| formula | symmetry | method | result | experimental value |
|---|---|---|---|---|
| BiTl₂SbS₄ | Imma | r2SCAN+rVV10 | interband ε2 (3 eV) 27; interband ε2 (5 eV) 5.8 | - |
| Al₂FeCa₂HSi₄BO₁₆ | P1̄ | r2SCAN+U shifted to the HSE06 gap | refractive index at long wavelengths 1.67; electronic permittivity 2.80; refractive index at 589 nm 1.69; birefringence at long wavelengths 0.012; birefringence at 589 nm 0.013; Abbe number 68 | size of the birefringence = 0.01 (axinite, at 589 nm) |
| Ga₂Pt₇Sr₃ | R3̄m | r²SCAN | nearest neighbours (Pt–Ga) 2.53 Å; nearest neighbours (Pt–Pt) 2.78 Å; nearest neighbours (Sr–Ga) 3.25 Å; nearest neighbours (Sr–Pt) 3.25 Å | - |
| C₈H₁₄N₄NiO₈ | C2/c | r2SCAN+rVV10 | energy of formation -0.7 eV per atom | - |